Simulation summary

gaseous AsMe2Ph (name: dimethyl(phenyl)arsine) was studied in ωB97M-V without VV10//ωB97X-D3(BJ), where its dipole moment equals 0.90 D.
the reaction Mo(CH2CHCH2)Cp(CO)2* + O* → Mo(cyclo[CCHCHCHCH])(CH2CHCH2)(CO)2* + OH* on Mo(111) was studied in optB88-vdW//rev-vdW-DF2 (remark: the same calculation in rev-vdW-DF2 missed its lab check; a lower minimum lies just before the saddle), where its activation barrier from the separately adsorbed reactants equals 0.35 eV.
the aqueous reaction CH3C(O)OOH + Si(SiH3)(OSiH3)3 → CH3COOH + Si(OSiH3)4 (undissociated molecules at 1 mol/L in pure water, no explicit solvent) was studied in DLPNO-CCSD(T)/CBS//B3LYP-D4 plus ωB97M-V/SMD solvation (remark: checked against only a few measurements), where its Gibbs energy of reaction at 25 °C equals -556.5 kJ/mol.
Within transition-state theory on r2SCAN+rVV10, Mo(CO)6 adsorbed on a full inhibitor layer of isopropanol (bound by iPrOH + OH* → C3H7O* + H2O; 3.6 per nm²), less one molecule per cell, on a-Al2O3 slab with 7.2 surface OH per nm² (1.11 nm² periodic slab, gas held at 10 Pa) (remark: not checked against measurements; one patch of a glass that a learned potential made; the slab has a lower form; with estimated vibrations) is found to have a log10 of the equilibrium fractional coverage by the intact molecule, ignoring reactions (250 °C) of -6.7.
Cleavage through a sheet of interstitial H in the (111) plane of Si (space group Fd-3m) (3.9 H per nm² or 1 per 2 primitive cells of the plane, neutral cell, cut between atomic planes 2.36 Å apart) was studied in PBEsol on rescaled r2SCAN geometries (remark: not checked against measurements; may be of another magnetic state; may depend on the slab's thickness; less certain, as the guest may lift the face's reconstruction), where its change in the relaxed work of separation per H atom (its segregation energy from the crystal to the new surface, negative if it embrittles) equals -2.18 eV, its relative change in the relaxed work of separation (from the pure crystal's) equals -48.0 % and its relaxed work of separation (both faces together) equals 1.475 J/m².
Within optB88-vdW//rev-vdW-DF2, the decomposition of adsorbed Al(N(CH3)2)Br2 to surface-bound Al(N(CH3)2)Br and one Br adatom on the Al-terminated (110) surface of Al3Ta (remark: this method puts whole depositions too far uphill) is found to have a reaction energy (each species adsorbed separately) of 0.42 eV.
Within PBE0-D3(BJ), the gas-phase reaction Sn(acac)2 + H2O → Sn(OH)(acac) + Hacac (acac: acetylacetonato) is found to have a magnitude of the transition state's imaginary frequency of 76 cm-1, a O-H distance in the transition state (breaking bond) of 1.564 Å, a Sn-O distance in the transition state (breaking bond) of 4.077 Å, a O-H distance in the transition state (forming bond) of 1.016 Å and a Sn-O distance in the transition state (forming bond) of 2.078 Å.
a MoS2/WS2/MoS2 van der Waals heterostructure with the bottom-to-top stacking sequence AbA/BcB/CaC (registry given bottom first, anions in caps, strained to a shared lattice constant a) was studied in rev-vdW-DF2 (remark: not checked against measurements), where its valence band maximum relative to the vacuum above equals -5.563 eV and its conduction band minimum relative to the vacuum above equals -4.543 eV.
Within RPBE//rev-vdW-DF2, the reaction Al(N(CH3)2)(C2H5)2* → Al(N(CH3)2)(C2H5)* + C2H5* on Al/Sc-terminated Al3Sc(111) is found to have an activation barrier from the adsorbed reactant of 0.54 eV and an energy of the transition state relative to the gas-phase reactant of 0.24 eV.
Within ωB97X-D3(BJ), gaseous RhF3⁻ (doublet, anion of: rhodium trifluoride) (remark: a ground state's spin is unsure) is found to have a zero-point energy of 0.129 eV.
Ni/Si-terminated NiSi(111) with adsorbed CH3CH2C was studied in rev-vdW-DF2 (remark: this method missed its lab check), where its formation energy (against CH4(g) and H2(g)) equals 2.07 eV.
the insertion reaction WF6 + SiCl2 → W(SiCl2F)F5 in the gas phase was studied in PBE0-D3(BJ)//ωB97X-D3(BJ) (remark: the same calculation in ωB97M-V missed its lab check on transition metals' reaction enthalpies), where its reaction enthalpy at 298 K equals -121.1 kJ/mol.
the reaction 8/3 CoAl(s) + Co(acac)2(g) → 4/3 Al2O3(s) + 11/3 Co(s) + 13/2 C(s) + 7/2 CH4(g) (acac: acetylacetonate) was studied in RPBE//rev-vdW-DF2 (remark: this method missed its lab check, putting depositions too far uphill), where its electronic reaction energy equals -10.74 eV, its reaction free energy with each gas at 1 bar (200 °C) equals -11.87 eV, its reaction free energy with each gas at 1 bar (300 °C) equals -12.05 eV and its reaction free energy with each gas at 1 bar (400 °C) equals -12.22 eV.
Within r²SCAN, tetragonal P42/nmc Hf0.5Zr0.5O2 with Fe substituting 18.8% of the cation sites and charge-compensating vacancies on 4.69% of the O sites (cell and ions relaxed to zero stress, single Hf13Zr13Fe6O61 SQS cell) (remark: not checked against measurements; the tetragonal cell is distorted, and is tetragonal only on average) is found to have a mean optical permittivity of 5.09.
(0001)-oriented wurtzite ZnO between shorted (111)-oriented palladium electrodes (8 cation layers thick, fcc Pd strained to match the film, abrupt interfaces, single domain) was studied in spin-polarized r2SCAN+rVV10 on geometries relaxed without spin (remark: the same calculation in r2SCAN+rVV10 missed its lab check; sensitive to spin; a band edge is near the Fermi level in r2SCAN+rVV10, so carriers may spill into the film; includes any change in the interface's bonding), where its change in the electron barrier on polarization switching (pointing away from the electrode minus toward it) equals -0.05 eV.
Within r2SCAN on HSE06 geometries, interstitial F in wurtzite GaN (space group P63mc) (charge 0, spin 1/2, about Cs symmetry, nucleus: Ga with 4 N at 1.93 to 1.95 Å, 4.1 Å from the atom with the most spin, mean of 2 alike) (remark: this charge is never the stable one; the isotropic part lacks core polarization; in a test radical the isotropic part was over 25% off the all-electron value) is found to have an isotropic ⁶⁹Ga hyperfine coupling a of -4.15 MHz and an axial ⁶⁹Ga hyperfine coupling b (A∥ = a + 2b) of 1.93 MHz.
Within optB88-vdW//rev-vdW-DF2, the reaction CH3CHCH* → CH2CHCH* + H* on Si-terminated hexagonal MoSi2(10-11) (remark: the same calculation in rev-vdW-DF2 missed its lab check) is found to have an activation barrier from the adsorbed reactant of 1.20 eV.
gaseous MoO2(NMe2) (name: (dimethylamido)dioxomolybdenum) was studied in binary-encounter-Bethe (BEB) theory on Hartree-Fock orbitals with an ωB97M-V threshold (remark: not checked against measurements; Hartree-Fock's electronic state may differ from DFT's), where its total electron-impact ionization cross section at 10 eV equals 0.142 Å², its total electron-impact ionization cross section at 12 eV equals 0.393 Å², its total electron-impact ionization cross section at 15 eV equals 1.22 Å², its total electron-impact ionization cross section at 20 eV equals 3.81 Å², its total electron-impact ionization cross section at 30 eV equals 8.12 Å² and its total electron-impact ionization cross section at 50 eV equals 12.1 Å².
Within optB88-vdW//r2SCAN+rVV10, the reaction Ti(NMe2)4 → Ti(NMe2)3* + NMe2* (Ti(NMe2)4 = tetrakis(dimethylamido)titanium) on a-TiO2 slab with 4.1 surface OH per nm² (slab cell with a surface area of 1.46 nm²) (remark: not checked against measurements; one patch of a glass that a learned potential made) is found to have a reaction energy (from the separated reactants to the adsorbed products, with the surface annealed) of -2.09 eV.
Within PBE0-D3(BJ)//ωB97X-D3(BJ), the gas-phase dissociative electron attachment e⁻ + Al(OMe) → Al + OCH3⁻ (remark: not checked against measurements) is found to have a thermochemical threshold energy at 0 K of 3.41 eV.
Within r2SCAN+rVV10//rev-vdW-DF2, the reaction N2H4* → 2 NH2* on Ru(0001) precovered with 0.6 cymene per nm² (1.59 nm² cell, cymene: p-cymene) (remark: not checked against measurements) is found to have a reaction energy (each species adsorbed separately) of -1.89 eV.
Within r2SCAN ΔSCF on r2SCAN+rVV10 geometries, a surface Ti atom (bonded to 5 N, and to Cl of the adsorbate; 0.1 Å above the adsorbate-free surface's top heavy atom) beside reacted ClF3 (split into Cl (on Ti) and 3 × F (on Ti)) on bare TiN(100) surface (coverage = 0.86/nm2) (remark: its lab check passed, but had no case like this; other products may be lower) is found to have a core-level Ti 2p3/2 binding-energy shift (relative to the substrate's own line) of 0.68 eV, an initial-state part of the Ti 2p3/2 shift (relative to the substrate's own line) of 0.73 eV and a final-state (screening) part of the Ti 2p3/2 shift (relative to the substrate's own line) of -0.05 eV.
SrSnO3 in its perovskite form (epitaxial (001) film, in-plane biaxial strain of +3%, orthorhombic Pnma) was studied in r2SCAN+rVV10 (remark: not checked against measurements), where its strain energy relative to the stress-free cell equals 104.0 meV per formula unit and its mean in-plane stress (positive if tensile) equals 8.3 GPa.
Si-N hydrolysis in Si(NH2)2F-NHSiH3 (SiN cluster model, aqueous, ethylenediamine-assisted) (microsolvated by 3 extra waters, 1 mol/L etchant, associative route) was studied in PBE0-D3(BJ)/SMD//B3LYP-D4 (remark: this method missed its lab check; probably overstates the barrier, as another protonated group would leave first; ωB97M-V's Si-N barriers are far below those from measured etch rates), where its Gibbs energy barrier at 25 °C (largest rise from the reactants or any minimum reached first, even off the path) equals 46.8 kJ/mol and its log10 of the Eyring rate per bond in s⁻¹ (25 °C, 1 mol/L of etchant) equals 4.6.
Within rev-vdW-DF2, solid Al(C7H13N2)(Me)2 (C7H13N2 has SMILES CN=C(C)C=C(C)[N-]C) (molecular crystal, space group Pmmn, 2 formula units per primitive cell) (remark: this method missed its lab check on differences between like compounds; this functional's sublimation energies depend on the pseudopotentials) is found to have a static sublimation energy (no vibrations) of 105.6 kJ/mol, a sublimation enthalpy at 298 K of 100.5 kJ/mol, an energy to separate the crystal into unrelaxed molecules of 107.1 kJ/mol and an energy change of a free molecule on relaxing from its shape in the crystal of -1.5 kJ/mol.
A defect pair of substitutional C on the Si site and a H interstitial in beta-Si3N4 (space group #176) (charge-state-specific ground-state geometry) was studied in r²SCAN (remark: not checked against measurements), where its relaxation volume (charge -3, Fermi level at the valence band top) equals 5.8 Å³, its relaxation volume (charge -3, Fermi level at the conduction band bottom) equals -1.1 Å³, its slope of the formation energy with tensile biaxial strain in the (001) plane (charge -3, Fermi level at the valence band top) equals -143 meV/%, its slope of the formation energy with tensile strain under uniaxial stress along [100] (charge -3, Fermi level at the valence band top, minimum over orientations) equals -130 meV/% and its slope of the formation energy with tensile strain under uniaxial stress along [100] (charge -3, Fermi level at the valence band top, maximum over orientations) equals 118 meV/%.
oxygen vacancy in amorphous Ga–Zn–O (Ga:Zn = 1:2) (N = 156 atoms, sample 7) was studied in r²SCAN (remark: a learned potential made the glass; not checked against measurements), where its mean energy over all O sites, relative to the most stable form found (charge +2, each only locally relaxed) equals 1.81 eV and its standard deviation of the energy over all O sites (charge +2, each only locally relaxed) equals 0.87 eV.
The reaction RuCpEt(CO)2 → Ru(C5H5)(CO)2* + Et* (RuCpEt(CO)2 = dicarbonyl(cyclopentadienyl)(ethyl)ruthenium) on a-HfO2 slab with 6.7 surface OH per nm² (slab cell with a surface area of 1.19 nm²) was studied in r2SCAN+rVV10 (remark: this method missed its lab check on barriers; a lower path may exist; a structure isn't fully relaxed; one patch of a glass that a learned potential made; the saddle may be that of another motion), where its activation barrier (from the adsorbed state) equals 2.53 eV and its transition-state energy (relative to the separated reactants) equals 1.48 eV.
Within LC-ωPBE-D3(BJ)/SMD//B3LYP-D4, Ge–O bond cleavage in Ge(OH)3-OGe(OH)3 (a cluster model of GeO2) by aqueous NH2OH attacking through its O atom (3 additional explicit H₂O, etchant at 1 mol L⁻¹, alternative pathway (associative) rather than the lowest found) (remark: this method missed its lab check) is found to have a Gibbs energy barrier at 25 °C (largest rise from the reactants or any minimum reached first) of 59.3 kJ/mol.
A Ga atom (bonded to 4 O; 3.64 Å from the defect) at an O vacancy (charge +2; the missing O was bonded to 2 Ga and 1 Zn; nearest metals Zn at 1.7 Å, Ga at 2.6 Å, Ga at 2.8 Å, Ga at 3.6 Å and Ga at 3.7 Å) in reduced-density amorphous InGaZnO4 (ρ = 5.24 g cm⁻³) was studied in r²SCAN (remark: such values missed their lab check; a learned potential made the glass; includes a lasting rearrangement of the glass), where its quadrupole coupling C_Q of ⁷¹Ga equals -18.2 MHz and its field-gradient asymmetry η equals 0.69.
Al (space group #225) (under uniaxial tension along [100], all other stress components relaxed) was studied in r²SCAN, where its distance between the Al-Al neighbours that the load stretches most (at 0% tensile strain) equals 2.820 Å, its distance between the Al-Al neighbours that the load stretches most (at 1% tensile strain) equals 2.830 Å, its distance between the Al-Al neighbours that the load stretches most (at 2.5% tensile strain) equals 2.845 Å, its distance between the Al-Al neighbours that the load stretches most (at 5% tensile strain) equals 2.873 Å, its distance between the Al-Al neighbours that the load stretches most (at 7.5% tensile strain) equals 2.902 Å and its distance between the Al-Al neighbours that the load stretches most (at 10% tensile strain) equals 2.933 Å.
Within r²SCAN, an Ar interstitial in AlNi (space group #221) (most favorable position, Ar surrounded by 4 Ni and 2 Al atoms) (remark: rough, from a coarse k-mesh) is found to have a relaxation volume of 29.3 Å³.